trigonal Ga3Al19In2Sb24 (P31m, #157) (middle pair) was studied in HISS (remark: doubtful: it includes the strain energy of another functional's geometry), where its interaction energy of the pair (negative for attraction) equals -0.030 eV.

triclinic ScIn5CN5 (P1, #1) (far pair) was studied in HSE06 (remark: doubtful: it includes the strain energy of another functional's geometry), where its interaction energy of the pair (negative for attraction) equals -0.431 eV.